{"formula": "alpha-Al2O3", "sg": "R-3c", "case": "interstitial Au, charge +1, atom: Al with 6 O at 1.80 to 1.94 Å and 2 Al at 2.31 to 2.32 Å, part of the defect", "xc": "PBEsol ΔSCF on r²SCAN geometries", "remark": "such values missed their lab check, which had only other elements", "ΔBE(Al 2p) vs. defect-free bulk [eV]": 0.65}
{"formula": "aluminum nitride", "case": "point defect Sb_N, charge 0, atom: Al with 3 N at 1.87 Å and 1 Sb at 2.36 Å, 2.4 Å from the defect", "xc": "PBEsol ΔSCF on r²SCAN geometries", "remark": "such values missed their lab check, which had only other elements", "ΔBE(Al 2p) vs. defect-free bulk [eV]": -0.53}